Computed values

reaction GaCl₂(NH₂)(g) → GaCl₂(g) + NH₂(g) by ωB97M-V//ωB97X-D3(BJ) (remark: not checked against measurements) → D_0 3.67 eV
the gas-phase dissociation ReO(NMe2) → Re(NMe2) + O by CCSD(T)//ωB97X-D3(BJ) (remark: not checked against measurements; some of this molecule's thresholds have a large triples correction) → D_0 6.93 eV